Calculated properties

r2SCAN+D3(BJ) predicts that a 2D form of alpha-HgI₂ in P4₂/nmc (thickness of 5 layers) has a mean distance to the nearest neighbour of 2.827 Å, a height between the outermost atoms of 28.80 Å and a mean spacing of the layers of 6.313 Å.

DFT-PBE predicts that the monoclinic Pt₂GeSi(010) surface in P2₁/m (3.7 Å thick) has a mean distance to the nearest neighbour of 2.447 Å, a distance between the film's outermost nuclei of 3.035 Å and a shortest distance between two atoms of 2.407 Å.

PBE+D3(BJ) gives a 2D form of 3R-MoS₂ (thickness of 3 layers) a mean distance to the nearest neighbour of 2.400 Å, a height between the outermost atoms of 15.17 Å and a mean spacing of the layers of 6.018 Å.

PBE+D3(BJ) gives a 2D form of trigonal ZrSn₃Se₈ in P3̄m1 (1L) a mean distance to the nearest neighbour of 2.712 Å, a height between the outermost atoms of 3.230 Å and a lattice constant a of 7.613 Å.

DFT-PBEsol gives the rhombohedral V₂CO(112̄0) surface in R3̄m (8.8 Å thick) a mean distance to the nearest neighbour of 1.973 Å, a distance between the film's outermost nuclei of 7.620 Å and a shortest distance between two atoms of 1.944 Å.

DFT-PBE predicts that the L12 ScPt₃(111) surface (6.9 Å thick) has a mean distance to the nearest neighbour of 2.798 Å, a distance between the film's outermost nuclei of 4.664 Å and a shortest distance between two atoms of 2.776 Å.

DFT-PBEsol gives the orthorhombic CoNiCu(100) surface in Imm2 (6.2 Å thick) a mean distance to the nearest neighbour of 2.368 Å, a distance between the film's outermost nuclei of 4.929 Å and a shortest distance between two atoms of 2.282 Å.

DFT-PBEsol predicts that the tetragonal AlPO₄(100) surface in I4̄ (10.1 Å thick) has a mean distance to the nearest neighbour of 1.577 Å, a distance between the film's outermost nuclei of 9.251 Å and a shortest distance between two atoms of 1.462 Å.

DFT-PBE predicts that the (100) surface of FeB-type TiSi in Pnma (13.1 Å film) has a mean distance to the nearest neighbour of 2.468 Å, a distance between the film's outermost nuclei of 11.41 Å and a shortest distance between two atoms of 2.381 Å.

DFT-PBEsol predicts that the (010) surface of TiGeO4 in Cmmm (12.9 Å film) has a mean distance to the nearest neighbour of 1.864 Å, a distance between the film's outermost nuclei of 12.36 Å and a shortest distance between two atoms of 1.801 Å.

PBE+D3(BJ) predicts that a 2D form of monoclinic In₂GaSe₂S in Cm (1L) has a mean distance to the nearest neighbour of 2.526 Å, a height between the outermost atoms of 5.440 Å, a lattice constant a of 3.880 Å and a lattice constant b of 20.20 Å.

DFT-PBE gives the orthorhombic CoMnAs₂(100) surface in Pmn2₁ (3.4 Å thick) a mean distance to the nearest neighbour of 2.365 Å, a distance between the film's outermost nuclei of 2.490 Å and a shortest distance between two atoms of 2.365 Å.